First-principles data

LAK on r²SCAN geometries gives an O atom (bonded to 2 In and 1 Zn at 1.87 to 2.10 Å) in amorphous InGaZnO4 of low density (4.75 g/cm³) (defect-free, quenched sample 4) (remark: such values missed their lab check; a learned potential made the glass) a quadrupole coupling C_Q of ¹⁷O of 4.50 MHz. r²SCAN on HSE06 geometries predicts that Zr on Si's site next to a vacancy of O in alpha-quartz SiO2 [P3221] (charge -1, spin 1/2, about C1 symmetry, nucleus: O with 2 Si at 1.59 to 1.68 Å, 3.81 Å from the atom with the most spin) has a quadrupole coupling eQVzz/h of ¹⁷O of -4.78 MHz and a net spin on the atom (in its Voronoi cell) of 0.018 electrons.